Calculated properties

r2SCAN+SOC gives intermetallic Sc2RuNi (P4/mmm, no. 123) a volume per atom of 16.0 Å³/atom.